Task: estimate the r2SCAN result for H_i in a-In-Zn-O (In:Zn = 1:3) (q = -1, hydroxyl site: O coordinated by Zn (2.09 Å), In (2.24 Å), In (2.26 Å), next O 1.77 Å away from H) (remark: a learned potential made the glass; this method's wavenumbers just missed their lab check).
Answer: O-H stretching frequency in the harmonic approximation 3446 cm-1, interatomic distance of the O–H bond 0.976 Å and Bader charge of the hydrogen atom 0.56 e

Q: What does r2SCAN give for a-In2O3:H_i (q = +1, hydroxyl site: O coordinated by In (2.23 Å), In (2.31 Å), In (2.38 Å), next O 1.92 Å away from H) (remark: a learned potential made the glass; this method's wavenumbers just missed their lab check)?
A: The O-H stretching frequency in the harmonic approximation is 3410 cm-1, the interatomic distance of the O–H bond is 0.980 Å and the Bader charge of the hydrogen atom is 0.58 e.

Task: estimate the r2SCAN result for interstitial hydrogen in low-density amorphous InGaZnO4 (5.53 g/cm³) (q = -1, hydroxyl site: O coordinated by In (2.16 Å), In (2.47 Å), In (2.49 Å), next O 2.26 Å away from H) (remark: a learned potential made the glass; this method's wavenumbers just missed their lab check).
Answer: O-H stretching frequency in the harmonic approximation 3638 cm-1, interatomic distance of the O–H bond 0.971 Å and Bader charge of the hydrogen atom 0.56 e

Q: What does r2SCAN give for H_i in a-In-Ga-O (In:Ga = 1:2) (H in a hydroxyl, charge state q = +1, hydroxyl O attached to Ga at 1.96 Å and to In at 2.23 Å, next O 2.37 Å from this H) (remark: a learned potential made the glass; this method's wavenumbers just missed their lab check)?
A: The O-H stretching frequency in the harmonic approximation is 3646 cm-1, the interatomic distance of the O–H bond is 0.971 Å and the Bader charge of the hydrogen atom is 0.59 e.

Task: estimate the r2SCAN result for H_i in a-In-Ga-Zn-O (In:Ga:Zn = 5:1:6) (+1 charge, hydroxyl H on an O linked to Zn at 2.04, 2.22 Å and In at 2.52 Å, next O at 2.2 Å from H) (remark: a learned potential made the glass; this method's wavenumbers just missed their lab check).
Answer: O-H stretching frequency in the harmonic approximation 3670 cm-1, interatomic distance of the O–H bond 0.970 Å and Bader charge of the hydrogen atom 0.56 e

Task: estimate the r2SCAN result for H_i in a-In-Ga-Zn-O (In:Ga:Zn = 10:1:1) (q = +1, hydroxyl site: O coordinated by In (2.11 Å), In (2.13 Å), next O 2.21 Å away from H) (remark: a learned potential made the glass; this method's wavenumbers just missed their lab check).
Answer: O-H stretching frequency in the harmonic approximation 3594 cm-1, interatomic distance of the O–H bond 0.973 Å and Bader charge of the hydrogen atom 0.59 e

Q: What does r2SCAN give for H_i in a-In-Ga-O (In:Ga = 1:1) (H in a hydroxyl, charge state q = +1, hydroxyl O attached to Ga at 1.93 Å and to In at 2.12 Å, next O 1.77 Å from this H) (remark: a learned potential made the glass; this method's wavenumbers just missed their lab check)?
A: The O-H stretching frequency in the harmonic approximation is 3194 cm-1, the interatomic distance of the O–H bond is 0.993 Å and the Bader charge of the hydrogen atom is 0.62 e.

Q: What does r2SCAN give for a-Ga2O3:H_i (q = +1, hydroxyl site: O coordinated by Ga (2.05 Å), Ga (2.12 Å), Ga (2.19 Å), next O 1.91 Å away from H) (remark: a learned potential made the glass; this method's wavenumbers just missed their lab check)?
A: The O-H stretching frequency in the harmonic approximation is 3497 cm-1, the interatomic distance of the O–H bond is 0.979 Å and the Bader charge of the hydrogen atom is 0.61 e.